{"compound": "NdScGe", "space_group": "I4/mmm", "method": "r2SCAN", "remark": "4f moments left out", "slope of ln(magnetic moment) vs. ln(volume)": 0.12, "K [GPa]": 71.1}
{"compound": "Al2Cu2PdCoTi2", "space_group": "#115", "method": "r2SCAN", "per-atom electron population of the occupied Cu(3d) states": 9.7, "occupied Cu 3d band centre relative to EF [eV]": -3.63, "per-atom electron population of the occupied Al(3p) states": 2.8, "occupied Al 3p band centre relative to EF [eV]": -3.34}